| compound | symmetry | system | method | remark | result |
|---|---|---|---|---|---|
| Cu$_3$Ag$_2$Sn | Amm2, no. 38 | uniaxial strain ε = +3.6% along [100] | PET-OMat-S (machine-learned potential) | - | E$_{strained}$ − E$_{unstrained}$ 2.705 meV/atom; uniaxial stress (tension positive) 1.890 GPa |
| Co2Pd2Cu3 | Imm2 | +2% uniaxial strain along [100] | EAM (force field) | - | E$_{strained}$ − E$_{unstrained}$ 1.525 meV/atom; uniaxial stress (tension positive) 1.833 GPa |
| Sn$_4$SiGe$_3$ | R3m, no. 160 | uniaxial strain ε = -1.5% along [0001] | MACE-MPA-0 (machine-learned potential) | - | E$_{strained}$ − E$_{unstrained}$ 1.346 meV/atom; uniaxial stress (tension positive) -1.012 GPa |
| Sr$_6$Ca$_6$SnSi$_5$ | P-6, no. 174 | -1.5% biaxial strain parallel to (0001) | PET-MAD-S 1.6+D3(BJ) (machine-learned potential) | - | E$_{strained}$ − E$_{unstrained}$ 3.581 meV/atom; mean biaxial stress (tension positive) -1.296 GPa |
| Y$_2$Cr$_2$C$_3$ | C2/m, no. 12 | +2% biaxial strain parallel to (001) | PET-OMat-S (machine-learned potential) | - | E$_{strained}$ − E$_{unstrained}$ 8.250 meV/atom; mean biaxial stress (tension positive) 4.688 GPa |
| CrRh$_3$ | Pm-3m, no. 221 | uniaxial strain ε = +3.6% along [111] | SevenNet-0 (machine-learned potential) | - | E$_{strained}$ − E$_{unstrained}$ 13.90 meV/atom; uniaxial stress (tension positive) 8.854 GPa |
| AuCu | Pm-3m, no. 221 | -2.4% biaxial strain parallel to (001) | SG4 | doubtful: the k-mesh, or the interpolation on it, may be too coarse | E$_{strained}$ − E$_{unstrained}$ -3.848 meV/atom |
| Cu2ZnSiSe4 | Pmn21 | +2% biaxial strain in the (010) plane, other dimensions held | DFT-r2SCAN | - | E$_{strained}$ − E$_{unstrained}$ 8.184 meV/atom; mean biaxial stress (tension positive) 3.032 GPa |
| Ti$_3$Sn | Pm-3m, no. 221 | -0.8% biaxial strain parallel to (001) | HSE12s | - | E$_{strained}$ − E$_{unstrained}$ 0.465 meV/atom; mean biaxial stress (tension positive) -0.703 GPa |
| Zr$_2$IrNi$_3$Si$_4$ | P-4m2, no. 115 | +1% biaxial strain parallel to (001) | PET-OMat-S (machine-learned potential) | - | E$_{strained}$ − E$_{unstrained}$ 1.617 meV/atom; mean biaxial stress (tension positive) 1.819 GPa |
| InAl$_3$S$_4$ | P6$_3$mc, no. 186 | +3% (0001) biaxial strain, out-of-plane dimension fixed | r²SCAN+D3(BJ) | doubtful: two programs disagree under rev-vdW-DF2 | E$_{strained}$ − E$_{unstrained}$ 16.85 meV/atom |
| GaAlPAs | P3m1 | +1.5% biaxial strain in the (0001) plane | PET-MAD-S 1.6 (machine-learned potential) | - | E$_{strained}$ − E$_{unstrained}$ 5.198 meV/atom; mean biaxial stress (tension positive) 2.496 GPa |
| U$_3$Si | I4/mcm, no. 140 | +2.4% biaxial strain parallel to (100) | DFT-HSE06 | - | E$_{strained}$ − E$_{unstrained}$ 22.50 meV/atom; mean biaxial stress (tension positive) 7.617 GPa |
| 3R-CuInO$_2$ | - | applied [0001]–[11-20] shear of +1.12% | PET-OMat-S+D3(BJ) (machine-learned potential) | - | E$_{strained}$ − E$_{unstrained}$ 0.100 meV/atom; σ$_{shear}$ 0.221 GPa |
| Y$_3$Ge$_7$ | Cmmm, no. 65 | +3.6% (001) biaxial strain, out-of-plane dimension fixed | PET-OMat-S (machine-learned potential) | - | E$_{strained}$ − E$_{unstrained}$ 25.11 meV/atom; mean biaxial stress (tension positive) 4.956 GPa |
| Cu$_5$Zn$_4$In | P4/mmm, no. 123 | uniaxial strain ε = -0.8% along [110] | MACE-MPA-0 (machine-learned potential) | - | E$_{strained}$ − E$_{unstrained}$ 0.256 meV/atom; uniaxial stress (tension positive) -0.746 GPa |
| C$_6$N$_4$ | P2$_1$/c, no. 14 | +1.6% (010) biaxial strain, out-of-plane dimension fixed | r²SCAN+D3(BJ) | - | E$_{strained}$ − E$_{unstrained}$ -0.023 meV/atom; mean biaxial stress (tension positive) 0.344 GPa |
| Co2Pt4AuCu | P4mm | +3% biaxial strain in the (110) plane, other dimensions held | PET-OMat-S (machine-learned potential) | - | E$_{strained}$ − E$_{unstrained}$ 29.40 meV/atom; mean biaxial stress (tension positive) 10.18 GPa |
| TlGaSSe | P6$_3$mc, no. 186 | uniaxial ε_[11-20] = +3.6%, ε$_⊥$ = 0 | PET-OMat-S+D3(BJ) (machine-learned potential) | - | E$_{strained}$ − E$_{unstrained}$ 6.523 meV/atom; uniaxial stress (tension positive) 2.193 GPa |
| Zr$_2$W$_2$N$_3$ | C2/m, no. 12 | uniaxial strain ε = -0.8% along [100] | PET-OMat-S (machine-learned potential) | - | E$_{strained}$ − E$_{unstrained}$ 0.704 meV/atom; uniaxial stress (tension positive) -2.271 GPa |
| SrTiV$_2$O$_8$ | P-3m1, no. 164 | +3.6% (11-20) biaxial strain, out-of-plane dimension fixed | PET-OMat-S (machine-learned potential) | - | E$_{strained}$ − E$_{unstrained}$ 17.95 meV/atom; mean biaxial stress (tension positive) 4.855 GPa |
| V5Co | Cmmm | +1.5% biaxial strain in the (001) plane | MEAM (force field) | - | E$_{strained}$ − E$_{unstrained}$ 4.134 meV/atom; mean biaxial stress (tension positive) 3.286 GPa |
| CF$_5$NS$_2$ | P-1, no. 2 | -1% biaxial strain parallel to (100) | r²SCAN+D3(BJ) | - | E$_{strained}$ − E$_{unstrained}$ 0.682 meV/atom; mean biaxial stress (tension positive) -0.243 GPa |
| U$_4$ReOsAl$_6$ | P-3m1, no. 164 | uniaxial strain ε = +1.5% along [0001] | DFT-r2SCAN | doubtful | E$_{strained}$ − E$_{unstrained}$ 2.373 meV/atom; uniaxial stress (tension positive) 2.670 GPa |
| Al$_7$P$_6$Sb | Cm, no. 8 | uniaxial strain ε = -0.75% along [010] | PET-OMat-S (machine-learned potential) | - | E$_{strained}$ − E$_{unstrained}$ 0.427 meV/atom; uniaxial stress (tension positive) -0.808 GPa |
| Bi$_2$TeO$_6$ | Cmce, no. 64 | uniaxial strain ε = +1% along [010] | DFT-r2SCAN | - | E$_{strained}$ − E$_{unstrained}$ 0.304 meV/atom; uniaxial stress (tension positive) 1.125 GPa |
| Hg$_5$S$_3$Se$_2$ | Cm, no. 8 | uniaxial strain ε = +1.6% along [010] | DFT-PBEsol | - | E$_{strained}$ − E$_{unstrained}$ 0.872 meV/atom; uniaxial stress (tension positive) 0.680 GPa |
| Ni3InSnS2 | R-3m | -1.5% biaxial strain in the (0001) plane | PET-MAD-S 1.6 (machine-learned potential) | - | E$_{strained}$ − E$_{unstrained}$ 3.334 meV/atom; mean biaxial stress (tension positive) -2.287 GPa |
| WRuCu | I4mm, no. 107 | +1% biaxial strain parallel to (110) | MACE-MPA-0 (machine-learned potential) | - | E$_{strained}$ − E$_{unstrained}$ 4.169 meV/atom; mean biaxial stress (tension positive) 4.725 GPa |
| MgLa$_3$O | Pm-3m, no. 221 | uniaxial strain ε = -2% along [001] | MACE-MPA-0 (machine-learned potential) | - | E$_{strained}$ − E$_{unstrained}$ 2.034 meV/atom; uniaxial stress (tension positive) -1.219 GPa |
| Ru6Al4SiGe | C2/m | -0.5% uniaxial strain along [100] | SevenNet-0 (machine-learned potential) | - | E$_{strained}$ − E$_{unstrained}$ 0.160 meV/atom; uniaxial stress (tension positive) -0.736 GPa |
| BaPdS$_2$ | Cmcm, no. 63 | -1% biaxial strain parallel to (001) | optB88-vdW | - | E$_{strained}$ − E$_{unstrained}$ 1.781 meV/atom; mean biaxial stress (tension positive) -1.125 GPa |